{"compound": "HfThN2F2", "space_group": "P21, No. 4", "method": "DFT-HSE06", "formation energy per atom [eV atom⁻¹]": -2.83}
{"compound": "SrGa2Sn4", "space_group": "Amm2", "method": "DFT-HSE06", "formation energy per atom [eV atom⁻¹]": -0.23}